Calculated properties

formula  space group  system  functional  remark  result
Ta(CH₃)₂(NH₂)Cl₂* → Ta(CH₃)(NH₂)Cl₂* + CH₃* on TaN(101̄1) (ε phase, N-term.)  -  -  harmonic transition-state theory on optB88-vdW//rev-vdW-DF2  the same calculation in rev-vdW-DF2 missed its lab check on barriers; a bond is so stretched that an adsorbate may be little more than its pieces  log10 of the forward rate constant in s⁻¹ (200 °C) 11.4; log10 of the forward rate constant in s⁻¹ (300 °C) 11.7; log10 of the forward rate constant in s⁻¹ (400 °C) 11.9
hydroxylated (1̄11)-oriented monoclinic ZrO₂ surface with 4.5 × 10¹⁴ bridging OH/cm²  -  band of the O-H stretch of hydrogen-bonded OH bonded to two Zr (one mode per cell) at the reacting site before the step O-HfCl3* + H2O → O-HfCl2(OH)* + HCl (earlier: HfCl4 binds at O-H and loses Cl as HCl), 1.3 nm² cell  PBEsol  not checked against measurements  infrared intensity (per cell, field normal to the surface) 59 km/mol
sphalerite (ZnS)  -  Cu_Zn, charge -1  r2SCAN  such values missed their lab check, which had only other elements  initial-state S 2p binding-energy shift from the perfect crystal (mean over 4 atoms 2.3 Å from the defect's centre) -0.70 eV; initial-state Zn 2p binding-energy shift from the perfect crystal (mean over 11 atoms 3.8 Å from the defect's centre) -0.46 eV
bare Re(0001)  -  ordered monolayer of the phosphonic acid C6H7O3P (R-PO(OH)2 → RPO3H* + ½ H2, R = phenyl)  BEEF-vdW on rev-vdW-DF2 geometries  not checked against measurements; a small difference, which magnifies errors  reaction energy per added molecule (on going from 3.81 to 4.36 per nm², negative if favourable) -1.6 eV; reaction energy per added molecule (on going from 4.36 to 5.08 per nm², negative if favourable) -1.5 eV
diffusion of the interstitial O along the Σ5 (310)[001] symmetric tilt grain boundary in θ-CuAl2  -  -  PBEsol  not checked against measurements  migration barrier (along [001]) 0.91 eV; migration barrier (along [1-30]) 2.18 eV; migration barrier in the easiest direction minus the bulk's -0.28 eV; migration barrier in the easiest direction minus the bulk's, plus the segregation energy -0.45 eV
Al  Fm3̄m  pair of off-center substitutional F atoms on Al sites, 108-site supercell  RPBE on rescaled r2SCAN geometries  not checked against measurements; may include binding to the vacancy beside F; the two sharing one site, which wasn't tried, may be lower; the interaction reaches far, so further shells and periodic images may matter; only an order of magnitude, with no vibrational entropy  log10 of the equilibrium pairing constant (the pairs' concentration over the product of the lone atoms', all per host atom, in dilute solution at 100 °C) 12.2; log10 of the equilibrium pairing constant (the pairs' concentration over the product of the lone atoms', all per host atom, in dilute solution at 400 °C) 6.3
amorphous mixed oxide of indium, gallium and zinc in the atomic proportions 3:2:1  -  O atom (bonded to 1 In and 2 Ga; 2.99 Å from the defect) at an O vacancy with two H 2.1 and 4.1 Å away (charge +2; as one H on metal and a hydroxyl; the missing O was bonded to 1 In and 2 Ga; the metals nearest to the vacant site are Ga at 2.4 Å, In at 2.5 Å, Ga at 2.6 Å, In at 3.2 Å and In at 3.3 Å)  LAK on r2SCAN geometries  such values missed their lab check; a learned potential made the glass  quadrupole coupling C_Q of ¹⁷O 5.29 MHz
a bilayer of WSiGeN4 (N-Si-N-W-N-Ge-N from the bottom) on MoSi2N4 sliding from AbBcBbA BcCaCcB to AbBcBbA CaAbAaC stacking  -  sites lettered from the bottom, anions in capitals, strained to a common lattice  rev-vdW-DF2  not checked against measurements  lattice constant 2.930 Å; change in the electrostatic potential step (vacuum above minus below) -302.3 mV; switchable 2D polarization (half the magnitude of the change in the vertical dipole per area) 1.338 pC/m; peak interlayer shear stress (out of AbBcBbA CaAbAaC stacking) 488 MPa
In-Ga-O in the amorphous phase (In:Ga at. ratio 1:2)  -  O atom (bonded to 3 Ga at 1.80 to 2.20 Å), defect-free, quenched sample 4  r2SCAN  such values missed their lab check; a learned potential made the glass  quadrupole coupling C_Q of ¹⁷O -4.16 MHz; field-gradient asymmetry η 0.89
intermediate in the aqueous cleavage of the Si-O bond of Si(OSiH3)3-OSiH3 (a cluster model of SiO2) by HO2⁻ (keeping its O-O bond)  -  3 further explicit waters, etchant at 1 mol/L, associative path; at this point: adduct  B3LYP-D4/C-PCM  -  Si-O distance (bond to the leaving group) 1.667 Å
Mn_5 on clean RuO₂(110)  -  lowest heaped or upright form  PBEsol  the slab's magnetism may be an artefact  shortest Mn-Mn distance within the cluster 2.32 Å; shortest distance to a surface O atom 1.81 Å; net Bader charge on the cluster 3.14 e; net Hirshfeld spin moment on the cluster 2.7 μB; adhesion energy against the free cluster frozen in this shape (positive if bound) 12.64 eV
amorphous mixed oxide of indium, gallium and zinc in the atomic proportions 1:3:6  -  O atom (neighbours Zn at 1.92 Å (which has 4 O), Zn at 1.92 Å (4 O), Zn at 1.96 Å (4 O), In at 2.15 Å (6 O); 2.64 Å from the defect) at an O vacancy (charge +2; the missing O was bonded to 1 Ga and 2 Zn; nearest metals Zn at 2.3 Å, Zn at 2.4 Å, Ga at 2.5 Å, Zn at 2.9 Å and Ga at 3.0 Å)  HSE06 ΔSCF on r2SCAN geometries  not checked against measurements; a learned potential made the glass; without the cell's charged background, about 0.2 eV higher per unit of positive charge  core-level O 1s binding-energy shift (relative to its element's mean in the defect-free film) 0.17 eV
(111) face of bare palladium  -  ordered monolayer of the carboxylic acid C19H38O2 (R-COOH → RCOO* + ½ H2, R = octadecyl), 3.81 molecules per nm², 1 per cell  rev-vdW-DF2  this kind of calculation missed its lab check; r2SCAN+rVV10's magnetism here may be an artefact; such changes were mostly too negative  change in work function on coating -1.09 eV
surface reaction RuCl₄* → RuCl₃* + Cl* over Al-terminated RuAl(100) with a preadsorbed Cl density of 5.6 per nm²  -  1.07 nm² cell  rev-vdW-DF2  the barrier may be too high, as the path starts above the reactants' lowest state; the layer rearranges into a higher form than its reference, and a lower one may exist; the search may have missed a lower arrangement of the layer  Ru-Cl distance in the transition state (breaking bond) 3.31 Å; magnitude of the transition state's imaginary frequency (rigid slab) 51 cm-1; net Bader charge on the adsorbate in the transition state -2.52 e; zero-point correction to the forward barrier -0.02 eV
gaseous NbCl5(NMe3)  -  name: pentachloro(trimethylamine)niobium  binary-encounter-Bethe (BEB) theory on Hartree-Fock orbitals with an ωB97M-V threshold  not checked against measurements  total electron-impact ionization cross section at 100 eV 27.7 Å²; total electron-impact ionization cross section at 200 eV 21.9 Å²; total electron-impact ionization cross section at 500 eV 12.8 Å²; total electron-impact ionization cross section at 1000 eV 7.73 Å²
SiO₂(101) (α-cristobalite, single SiOH: 4.9 nm⁻²)  -  Fe atom (in C5H5FeO3; bonded to 3 C, and to 2 O of the surface) of the adsorbed product of the step O-Fe(C5H5)* + O3 → O-Fe(C5H5O3)* (earlier: FeCp2 binds at O-H and loses Cp as CpH), coverage 0.61 per nm²  HSE06 ΔSCF on r2SCAN+rVV10 geometries  not checked against measurements; the product may have lower forms; less sure, as electrons probably drifted into a level that the hole pulls down; about the mean of a spin-split line; less sure for a transition metal in a compound  core-level Fe 2p3/2 binding-energy shift (relative to Fe bonded to 10 C in gaseous FeCp2) 0.97 eV
Cl substituting for Si at the coincidence interface of tetragonal MoSi₂(110) with bilayer graphene  -  one solute atom per 0.71 nm², matched at 4:13 surface cells, rotated by 13.9°, graphene strained by 2.1% and 1.8%  r2SCAN+rVV10  the same calculation in r2SCAN missed its lab check; an idealized interface, with no sites tried inside the graphene  Rice-Wang change in the work of separation per solute atom (negative if embrittling) (solute on the MoSi2 fracture surface) -1.09 eV; change in the work of separation per area (solute on the MoSi2 fracture surface) -0.25 J/m²
O/Mo(110) (2×1), 0.5 ML in threefold hollow sites  -  band of the skeletal bend at N bonded to two C and two Mo (mixed with the antisymmetric Mo-N stretch of N bonded to two C and two Mo; the lower in wavenumber of 2 such; one mode per cell) at the reacting site after the step SiMe3(NMe2) → SiMe3* + NMe2*, 1.1 nm² cell  rev-vdW-DF2  such values missed their lab check in r2SCAN+rVV10; the product may have lower forms  harmonic wavenumber 450 cm-1
breaking of the Si–O bond (SiF₂-O in ring SiF₂O(SiH₂O)₃, cluster model of SiO₂) by H₃PO₄ in aqueous solution  -  3 further explicit waters, etchant at 1 mol/L, associative path  ωB97M-V/SMD//B3LYP-D4  this method missed its lab check; the change with temperature is unreliable  Gibbs energy barrier at 80 °C (largest rise from the reactants or any minimum reached first) 70.5 kJ/mol; log10 of the Eyring rate per bond in s⁻¹ (80 °C, 1 mol/L of etchant) 2.4; Gibbs energy barrier at 160 °C (largest rise from the reactants or any minimum reached first) 89.8 kJ/mol; log10 of the Eyring rate per bond in s⁻¹ (160 °C, 1 mol/L of etchant) 2.1
short-circuited Pt/BaTiO₃/Pt heterostructure (tetragonal P4mm film, all layers (001)-oriented)  -  17 cation planes thick, ending in BaO, fcc Pt strained to fit the film, abrupt single-domain model, with Pb in place of all the outermost cations at its top interface, polarized toward the top interface  TASK on r2SCAN+rVV10 geometries  not checked against measurements  out-of-plane electric field in the film (negative if it opposes the polarization) -0.1 MV/cm
free-standing α-Al₂O₃ in the corundum structure (R3̄c, (011̄2) slab, thickness = 8 cation layers)  -  indexed on a 4.8 × 4.8 × 13.0 Å cell, with 1 × (3 O replaced by 2 N) on each face per 24 Å² cell  r2SCAN+rVV10  not checked against measurements  spacing between cation layers 1 and 2 (counted from the surface, mean of both faces) 1.343 Å; spacing between cation layers 2 and 3 (counted from the surface, mean of both faces) 1.990 Å; spacing between cation layers 3 and 4 (counted from the surface, mean of both faces) 1.454 Å; spacing between cation layers 4 and 5 (counted from the surface, mean of both faces) 2.046 Å
SiBr₂N(CH₃)₂* → N(CH₃)₂* + SiBr₂* on the Mo/Si-terminated tetragonal MoSi₂(110) surface  -  -  harmonic transition-state theory on optB88-vdW//rev-vdW-DF2  the same calculation in rev-vdW-DF2 missed its lab check on barriers  log10 of the forward rate constant in s⁻¹ (200 °C) 3.0; log10 of the forward rate constant in s⁻¹ (300 °C) 4.8; log10 of the forward rate constant in s⁻¹ (400 °C) 6.0; log10 of the backward rate constant in s⁻¹ (300 °C, per site at unit coverages) 2.8
β-Si₃N₄  -  Irᵢ, charge +1, spin 1, about S6 symmetry, nucleus: N with 3 Si at 1.73 to 1.74 Å, 3.29 Å from the atom with the most spin, mean of 6 alike  DD-PBE0 on HSE06 geometries  -  isotropic ¹⁴N hyperfine coupling a -0.40 MHz; axial ¹⁴N hyperfine coupling b (A∥ = a + 2b) 0.10 MHz; quadrupole coupling eQVzz/h of ¹⁴N -2.41 MHz; net spin on the atom (in its Voronoi cell) -0.003 electrons
CuAu-I ordered InGaAs₂  -  V_As–Zn_Ga pair, an ordered alloy, in its lowest form at each charge  HSE06  not checked against measurements  lowest principal value of the elastic dipole (positive if it expands the crystal) (charge +2, Fermi level at the valence band top) 5.5 eV; middle principal value of the elastic dipole (positive if it expands the crystal) (charge +2, Fermi level at the valence band top) 8.9 eV; highest principal value of the elastic dipole (positive if it expands the crystal) (charge +2, Fermi level at the valence band top) 14.2 eV